Calculated properties

crystal, case, functional, remark, ¹³C Fermi contact term a [MHz], b(¹³C) (where A∥ = a + 2b) [MHz]
diamond (C), "Na_C, charge 0, spin 3/2, about Td symmetry, nucleus: C with 4 C at 1.52 to 1.55 Å, 2.28 Å from the atom with the most spin, mean of 12 alike", r2SCAN on HSE06 geometries, in a test radical the isotropic part was over 25% off the all-electron value, 12.9, 1.65